First-principles data

| crystal | case | theory | remark | common logarithm of the forward reaction rate coefficient (per second, from the adsorbed state) at 250 °C |
|---|---|---|---|---|
| a-SiO$_{2}$ (4.1 OH/nm²) | reaction O-H* + HfCp(NMe2)3 → O-Hf(C5H5)(NMe2)2* + HNMe2 (HfCp(NMe2)3 = (cyclopentadienyl)tris(dimethylamido)hafnium) at a full inhibitor layer of 1,2,4-triazole (bound by triazole + OH* → C2H2N3* + H2O; 3.4 per nm²), cell footprint 1.45 nm², gas pressure set to 10 Pa | transition-state theory on HSE06-D3(BJ)//r2SCAN+rVV10 | not checked against measurements; from a constrained structure, not a true saddle; one patch of a glass that a learned potential made; the slab has a lower form; with estimated vibrations | -8.0 |